Simulation summary

r²SCAN gives CsH2AsO4 (Fdd2) an electron DOS mass m_de of 0.51 mₑ, a CB effective density of states at 300 K of 9.2e+18 cm⁻³, an E_CB2 − E_CB1 of 2.14 eV, a hole effective mass of 13 mₑ, a hole DOS effective mass of 10 mₑ and an effective density of states for holes at T = 300 K of 7.9e+20 cm⁻³.